DFT results

Within SOGGA, substitutional As on the N site (next to 5 Ta) in Ta₅MoN₆ (tantalum molybdenum nitride) [P31m] (1-in-18 replacement) (remark: doubtful: it includes the strain energy of another functional's geometry) is found to have a substitutional energy of 6.19 eV.
Substitutional P on the Te site (next to 2 Cd and 2 Zn) in Cd₃Zn₂SeTe₄ [F222] (1-in-12 replacement) was studied in r2SCAN meta-GGA, where its substitutional energy equals 1.51 eV.
Within HSE06 hybrid DFT, Ba₂Pd₂LiAgZn₂ [Pm] is found to have a density of electronic states g(E) within roughly 0.4 eV on either side of the Fermi level of 0.403 states/eV per atom and a ΔH_mix relative to BaPdAgZn (R3m) and BaPdLiZn (R3m) of -6.910 meV/atom.
Within HSE06 hybrid DFT, a (100) slab of Zr₃Ta₂C₅ (zirconium tantalum carbide) (approx. thickness: 14 Å, orientation: {211} (parent cubic basis), substitution: Cr for outermost Ta) is found to have a total magnetic moment per atom of 0.16 μ_B/atom.
Within GGA-PBEsol, YPdAs (yttrium palladium arsenide) [Pnma] is found to have a heat of formation of -1.25 eV per atom.
Within HSE06 hybrid DFT, the (100) surface of Pt5Cu2Ga [Pbam] (10.7 Å film) is found to have an E_vac − EF of 4.89 eV.
Ba₃Sr₃S₂Te₂Se₂ [P2/m] was studied in mTASK, where its average electron effective mass equals 0.42 m₀.
Within HSE06 hybrid DFT, Zr₂Ta₃Ge₄ (zirconium tantalum germanide) [P2₁/c] (remark: doubtful: it includes the strain energy of another functional's geometry) is found to have a heat of formation of -0.74 eV per atom.
Substitutional Zn on the Ca site in Ca₃AlO (calcium aluminum oxide) [Pm-3m] (1-in-24 replacement) was studied in vdW-DF-cx+U, where its density of electronic states g(E) within roughly 0.4 eV on either side of the Fermi level equals 0.526 states/eV per atom.
Within r2SCAN meta-GGA, neutral antisite Cu on the Pt sublattice (next to 4 Cu and 8 Pt) in Pt₃Cu₂ intermetallic [P4/m] (30-atom host supercell) is found to have a density of electronic states g(E) within roughly 0.4 eV on either side of the Fermi level of 0.882 states/eV per atom.
Within DFT-LDA, a neutral Zn vacancy defect in Mg₃Y₃Zn₂Al intermetallic [P31m] (27-atom host supercell) is found to have a density of electronic states g(E) within roughly 0.4 eV on either side of the Fermi level of 0.762 states/eV per atom.
Within r2SCAN meta-GGA, substitutional Ni on the Ru site (site 4 of 5) in Ru₅Co₇ intermetallic [P3m1] (20% Ni-doped) is found to have a density of electronic states g(E) within roughly 0.4 eV on either side of the Fermi level of 0.974 states/eV per atom, a spin polarization P close to the Fermi level of -28.95 %, a total spin magnetic moment of the cell of 13.13 μ_B and a highest spin moment of any atom of 1.976 μ_B.
A neutral Ti vacancy defect in TiRh₂Al intermetallic [I4/mmm] (32-site supercell, all Δμ = 0 relative to the elemental phases) was studied in GGA-PBEsol, where its E_f equals 3.04 eV.
Within r2SCAN+SOC, neutral interstitial Sr in Sr₂YRh₄Sb₃ (strontium yttrium rhodium antimonide) [P-4m2] (30-atom host supercell) (remark: doubtful: the average over energy may be far from the value at the Fermi level itself, and can even change the other way) is found to have a density of electronic states g(E) within roughly 0.4 eV on either side of the Fermi level of 0.545 states/eV per atom.
Within HSE06 hybrid DFT, the sodium nickelate(100) surface [Pmmn] (11.2 Å thick film) is found to have a total magnetic moment per atom of 0.38 μ_B/atom.
Within optB88-vdW, Cl substituting for C (2-fold site) in Mg2C3 [P21/c] (1 in 18) (remark: doubtful) is found to have a calculated largest energy gap near the Fermi level of 0.856 eV.
A (110)-oriented surface of Ti₂RuAu intermetallic [P4/mmm] (8.6 Å thick film) was studied in GGA-PBEsol, where its surface energy equals 1.91 J/m^2.
Within r2SCAN+SOC, CaRuZn intermetallic [C2/m] is found to have a density of electronic states g(E) within roughly 0.4 eV on either side of the Fermi level of 0.576 states/eV per atom.
Within GGA-PBEsol, the dittmarite-type KH₂NiPO₅(100) surface (8.3 Å thick film) is found to have a highest spin moment of any atom of 1.613 μ_B.
Within GGA-PBEsol, a neutral Ga vacancy defect in YRhGa intermetallic [Pnma] (24-site supercell, all Δμ = 0 relative to the elemental phases) is found to have an E_f of 2.48 eV.
Within r2SCAN meta-GGA, a (001) slab of Nb₂Ru intermetallic (about 10 Å thick, with tantalum in place of the outermost niobium) is found to have an E_vac − EF of 4.24 eV.
Substitutional Si on the As site (next to 4 In) in In₃AlP₂As₂ [P3m1] (1-in-8 replacement) was studied in r2SCAN meta-GGA, where its substitutional energy equals 1.64 eV.
P substituting for Se (3-fold site) in a sheet of PtTa2S2Se4 (8.33% P) was studied in SOGGA (remark: doubtful), where its E_vac − EF equals 5.24 eV.
Within r2SCAN meta-GGA, a (10-10)-oriented surface of Pt₃Pd₂Cu intermetallic [P-3m1] (4.7 Å thick film) is found to have an average nearest-neighbor distance ⟨dNN⟩ of 2.586 Å, a film thickness (nucleus to nucleus) of 4.353 Å and a minimum interatomic distance of 2.518 Å.
Within DFT-LDA, a neutral Ge vacancy defect in Ti₂V₂GeSi [P4mm] (24-site supercell, all Δμ = 0 relative to the elemental phases) (remark: doubtful: it includes the strain energy of another functional's geometry) is found to have an E_f of 4.35 eV.
A neutral Pd-on-Sn antisite (5-fold site) in Ba2ScPd4Sn3 [P-4m2] (30-atom cell) was studied in r2SCAN meta-GGA, where its density of electronic states g(E) within roughly 0.4 eV on either side of the Fermi level equals 0.630 states/eV per atom.
A (11-20)-oriented surface of Sc₂InS (scandium indium sulfide) [R-3m] (7.1 Å thick film) was studied in MVS, where its E_vac − EF equals 3.14 eV.
Sr₂Ag intermetallic [C2/m] was studied in mTASK, where its density of electronic states g(E) within roughly 0.2 eV on either side of the Fermi level equals 0.704 states/eV per atom.
ZrW₆B₇ (zirconium tungsten boride) [C2/c] (widely separated impurity pair) was studied in BEEF-vdW, where its density of electronic states g(E) within roughly 0.4 eV on either side of the Fermi level equals 0.364 states/eV per atom.
A neutral Mo vacancy defect in MoCr₄ intermetallic [I4/m] (molybdenum-rich, 25 atoms/cell) was studied in PET-MAD-S 1.6 (machine-learned potential), where its E_f equals 3.30 eV.
Within r2SCAN meta-GGA, substitutional Ge on the Nb site in Nb₃Ir intermetallic [Pm-3n] (1-in-24 replacement) is found to have a substitutional energy of 0.45 eV.
Within BEEF-vdW, Ta₅W₃ intermetallic [P4/mmm] is found to have a density of electronic states g(E) within roughly 0.4 eV on either side of the Fermi level of 0.948 states/eV per atom.